With rev-vdW-DF2, we obtain for Co(CH₂CHCH₂)(CO)₃* → Co(CH₂CHCH₂)(CO)₂* + CO* on Co/Si-terminated CoSi(100) (remark: this method missed its lab check) an activation barrier from the adsorbed reactant of 0.36 eV and an energy of the transition state relative to the gas-phase reactant of -1.65 eV.
Calculations on bis(ethylcyclopentadienyl)ruthenium adsorbed on a full inhibitor layer of butanethiol (bound by BuSH + OH* → C4H9S* + H2O; 3.3 per nm²) on amorphous HfO2 with 6.7 OH per nm² (1.19 nm² cell, gas at 10 Pa) with transition-state theory on ωB97M-V//r2SCAN+rVV10 (remark: not checked against measurements; one patch of a glass that a learned potential made; with estimated vibrations) yield a log10 of the equilibrium fractional coverage by the intact molecule, ignoring reactions (250 °C) of -5.9.
With CCSD(T)//ωB97X-D3(BJ), we obtain for the gas-phase dissociative electron attachment e⁻ + ScMe3 → ScMe2 + CH3⁻ (remark: not checked against measurements) a thermochemical threshold energy at 0 K of 2.98 eV.
Calculations on a C atom (bonded to 3 H and Ga; C-Ga 2.03 Å) of intact adsorbed GaMe3 on Ru(0001)-p(2×2)-O (θ = 1/4, hcp sites) (coverage 0.99 per nm²) with RPBE ΔSCF on r2SCAN+rVV10 geometries (remark: its lab check passed, but had no case like this; at best metastable, as a reacted form is lower) yield a core-level C 1s binding energy (from the Fermi level, calibrated to one measured line) of 282.85 eV.
Calculations on an O atom (bonded to 2 In and 2 Zn; to 3 In and 1 Zn without the defect; 2.64 Å from the defect) at an O vacancy holding one H (charge +1; as H on metal; the missing O was bonded to 3 In and 1 Zn; nearest metals Zn at 1.7 Å, In at 2.2 Å, In at 2.5 Å, In at 2.6 Å and In at 3.4 Å) in amorphous indium gallium zinc oxide with an atomic ratio of In:Ga:Zn = 3:1:2 with LAK on r2SCAN geometries (remark: such values missed their lab check; a learned potential made the glass; includes a lasting rearrangement of the glass) yield a quadrupole coupling C_Q of ¹⁷O of 2.92 MHz.
With DFT (r2SCAN), we obtain for a Ga atom (bonded to 4 O; 3.51 Å from the defect) at an O vacancy (charge 0; the missing O was bonded to 2 Ga and 1 Zn; nearest metals Zn at 1.3 Å, Ga at 1.6 Å, Ga at 1.7 Å, Ga at 3.5 Å and In at 3.8 Å) in InGaZnO₄ (amorphous, low density, 4.75 g/cm³) (remark: not checked against measurements; a learned potential made the glass; with the core hole its sign may differ) an initial-state Ga 1s binding-energy shift (relative to its element's mean in the defect-free film) of 0.08 eV and an initial-state Ga 1s binding-energy shift (relative to the same atom without the defect) of 0.08 eV.
Calculations on an O atom (in C2F3O2; bonded to C, and to 3 Mg of the surface) of the adsorbed product of the step OH* + CF3COOH → O2CCF3* + H2O on hydroxylated MgO(111) substrate with 13.1 × 10¹⁴ bridging OH groups/cm² (coverage 1.09 per nm²) with HSE06 ΔSCF on r2SCAN+rVV10 geometries (remark: its lab check passed, but had no case like this; the product may have lower forms) yield a core-level O 1s binding energy (from the vacuum level of the adsorbate-free surface, calibrated to one measured line) of 535.59 eV and a core-level O 1s binding-energy shift (relative to the substrate's own line) of 3.50 eV.
With DFT (r2SCAN), we obtain for Sc incorporated on the Si sublattice (Sc_Si) in 4H-SiC (on the quasi-cubic site of Si, net spin 1 μB at charge 0 and 0 μB at charge -1) (remark: such values missed their lab check) a relaxation energy (charge 0, from the geometry of charge -1) of 0.17 eV, a Huang Rhys factor (charge 0, from the geometry of charge -1) of 2.9, an effective phonon energy (charge 0, along the 0/-1 configuration coordinate) of 36 meV, a relaxation energy (charge -1, from the geometry of charge 0) of 0.30 eV, a Huang Rhys factor (charge -1, from the geometry of charge 0) of 5.2 and an effective phonon energy (charge -1, along the 0/-1 configuration coordinate) of 48 meV.
With RPBE, we obtain for C at the coincidence-site interface formed by Ru(0001) and low (α) quartz SiO₂(0001) with O termination (one solute atom per 0.82 nm², matched at 13:4 surface cells, rotated by 13.9°, SiO2 strained by -0.9% and -0.9%) (remark: the same calculation in r2SCAN missed its lab check; an idealized interface, with no sites tried inside the SiO2; the fracture surfaces are metastable; the bare oxygen-rich face may have a lower form) a Rice-Wang change in the work of separation per solute atom (negative if embrittling) (solute on the Ru fracture surface) of -0.56 eV.
With rev-vdW-DF2 on r2SCAN+rVV10 geometries, we obtain for one Ar atom in amorphous-phase Si₂N₂O (at one cell's bottleneck, in a ring of 6 Si, 5 N and 1 O atoms, centred 1.56 Å from the nearest atom of the undisturbed glass, closest contact Ar to O 2.23 Å) (remark: not checked against measurements; a learned potential made the glass; counted from a lower form of the glass) a barrier to diffusion (highest point of the easiest path through the glass, relative to the lowest site) of 5.64 eV.
Calculations on the Mo_n cluster (n = 5) adsorbed on a 1T-phase HfS₂ monolayer (lowest form found, unreacted with the surface) with rev-vdW-DF2 (remark: the same calculation in r2SCAN+rVV10 missed its lab check; rests on an intact structure that is metastable against reacting with the surface) yield a binding energy per atom against isolated adatoms (positive if bound) of 0.40 eV, an energy to detach one atom as an isolated adatom of 0.30 eV, an energy per atom relative to the bulk metal of 2.27 eV, a binding energy per atom against free atoms (positive if bound) of 4.49 eV and an energy to split into adsorbed clusters of 3 and 2 atoms of 2.45 eV.
With optB88-vdW//rev-vdW-DF2, we obtain for adsorbed layer of C atoms on W(110) (1.14 nm² cell) (remark: the surface itself rearranges; lies above a mixture of thinner and denser layers in rev-vdW-DF2) a mean formation energy per adsorbate (8.8 per nm², against CH4(g) and H2(g)) of 1.00 eV and a mean formation energy per adsorbate (9.7 per nm², against CH4(g) and H2(g)) of 1.00 eV.